Computed values

alpha-Al₂O₃, Sc-for-Al substitution (Sc_{Al}), charge state q = 0 / PBEsol / on-site force constant of Sc along the softest direction: 19.3 eV/Å² / intermediate principal on-site spring constant k_mid of scandium: 25.4 eV/Å² / maximum principal value of the onsite force-constant tensor Φii of the scandium atom: 25.4 eV/Å²
alpha-GaN, Sc-for-Ga substitution (Sc_{Ga}), charge state q = 0 / HSE06 (remark: from a small supercell, whose images affect the defect strongly) / on-site force constant of Sc along the softest direction: 18.4 eV/Å² / intermediate principal on-site spring constant k_mid of scandium: 21.8 eV/Å² / maximum principal value of the onsite force-constant tensor Φii of the scandium atom: 21.8 eV/Å²
C (space group Fd-3m), Sc on C's site, charge -1 / r2SCAN / diagonal element of the isotropic on-site force-constant matrix of Sc: 32.3 eV/Å²
3C-SiC (space group F4̄3m, No. 216), Sc-for-C substitution (Sc_{C}), charge state +3, Sc relaxed off-center, resembling an interstitial–vacancy pair / PBEsol (remark: from a small supercell, whose images affect the defect strongly) / on-site force constant of Sc along the softest direction: 5.4 eV/Å² / intermediate principal on-site spring constant k_mid of scandium: 12.5 eV/Å² / maximum principal value of the onsite force-constant tensor Φii of the scandium atom: 26.4 eV/Å²